Task: estimate the r²SCAN result for the (110) surface of orthorhombic Ga5Al6SbAs10 [Imm2, orthorhombic].
Answer: surface energy γ 0.87 J/m²

Q: What does r²SCAN+rVV10 give for the (001) surface of monoclinic SrCaSiO4 [P21/c, monoclinic]?
A: The surface energy γ is 1.05 J/m².